Simulation summary

Within SOGGA, a carbon-on-zinc substitution in wurtzite ZnS [P63mc] (1-in-24 replacement) is found to have a calculated max. energy gap near EF of 1.263 eV and a calculated energy of the lowest unoccupied state relative to the highest occupied state of 0.305 eV. As measured, undoped ZnS (2H, P63mc) has a band gap of 3.91 eV (2 K, gap at Gamma). A bromine-on-tellurium substitution in CuSbTe [P213] (1-in-8 replacement) was studied in HSE06, where its ΔE_sub equals 0.09 eV. Within PBEsol, Ir substituting for Rh in MgRh2 [Fd-3m] (1 in 16) is found to have a DOS near EF (about ±0.4 eV) of 1.033 states/eV per atom. A selenium-on-tellurium substitution (site 1 of 2) in InSbTe2 [R3m] (1-in-14 replacement) was studied in B3PW91, where its calculated max. energy gap near EF equals 0.732 eV and its calculated energy of the lowest unoccupied state relative to the highest occupied state equals 0.732 eV. Within r²SCAN, a ruthenium-on-iron substitution (site 2 of 2) in Fe2TlSnO6 [R3] (1-in-8 replacement) (remark: doubtful) is found to have an a of 5.384 Å, a c lattice constant of 14.07 Å, a doped-site bond distance d_avg, averaged over the 6 nearest neighbours of 2.051 Å and a relative change in volume per atom of -0.008 %. Within r²SCAN, the (10-10) surface of TaMoAs2 [P-3m1] (5.7 Å film) is found to have a mean NN distance of 2.581 Å, a film thickness measured between the outermost atomic centers of 4.990 Å and a shortest interatomic contact of 2.544 Å. Within r²SCAN, an oxygen-on-fluorine substitution (site 1 of 5) in NaHf2VF11 [C2/m] (1-in-22 replacement) is found to have a ΔE_sub of 0.80 eV. Within PBEsol, a (11-20)-oriented surface of Y2TeS [P63/mmc] (10.0 Å thick layer) is found to have a work function of 2.98 eV. BaSc4Al5 [P4/mmm] was studied in HSE06, where its calculated bandgap energy equals 0.00 eV. An iridium-on-germanium substitution in orthorhombic Cu2ZnGeS4 (1-in-4 replacement) was studied in r2SCAN+D3(BJ)-ATM, where its cell spin magnetic moment equals 0.926 μ_B and its maximum atom-resolved spin moment equals 0.342 μ_B. La2Ir5B4 [Fmmm] was studied in r²SCAN, where its a equals 5.557 Å, its lattice parameter b equals 10.10 Å and its c lattice constant equals 11.35 Å. Within PBEsol, V substituting for Hf in HfCrSi [Pnma] (1 in 8) is found to have a ΔE_sub of 1.03 eV. A neutral Nb vacancy in LaNb2Ni9 [C2/m] (36-atom cell) was studied in vdW-DF, where its DOS near EF (about ±0.4 eV) equals 1.111 states/eV per atom. Within mBEEF, Sc12ZrIn3 [P4/mmm] is found to have a DOS near EF (about ±0.4 eV) of 1.320 states/eV per atom. Within HSE12s, a (111)-oriented surface of Sc3Ga [Pm-3m] (10.0 Å thick layer) is found to have a work function of 3.72 eV. Within rVV10, an yttrium-on-hafnium substitution in Hf2TiSe4Te2 [C2/m] (1-in-6 replacement) is found to have a DOS near EF (about ±0.4 eV) of 0.320 states/eV per atom. Within MS0, a lead-on-platinum substitution in L11 PtCu [R-3m] (1-in-16 replacement) is found to have a DOS near EF (about ±0.4 eV) of 0.523 states/eV per atom. Within PBEsol+DMFT, Ti4C3O [Cmmm] is found to have a largest long-lived d-shell local moment in the paramagnetic state of 0.032 μ_B and an instantaneous d-shell moment (maximum over sites) of 1.500 μ_B. Within PET-OMat-S (machine-learned potential), a germanium-on-antimony substitution (site 2 of 4) in In8PAs3Sb4 [Cm] (1-in-12 replacement) is found to have a ΔE_sub of 0.58 eV. Neutral nitrogen at an interstitial site in Ni4Ga3Ge [R3] (periodic cell with 32 atoms) was studied in HSE06, where its DOS near EF (about ±0.4 eV) equals 0.225 states/eV per atom. Within N12, HfZrTi6Pd8In4Sb4 [C2] (remark: doubtful: it includes the strain energy of another functional's geometry) is found to have a mixing energy relative to ZrTi3Pd4In2Sb2 and HfTi3Pd4In2Sb2 in the C2 structure of 0.016 meV/atom. A (100)-oriented surface of B19 TiAu (18.4 Å thick layer) was studied in HSE12s (remark: doubtful: it includes the strain energy of another functional's geometry), where its surface formation energy equals 1.53 J/m². A (110)-oriented surface of CsZnI3 [C2/m] (8.2 Å thick layer) was studied in r²SCAN, where its surface formation energy equals 0.09 J/m². A (10-10)-oriented surface of Hf5In [P-62m] (4.7 Å thick layer) was studied in r²SCAN, where its surface formation energy equals 2.17 J/m².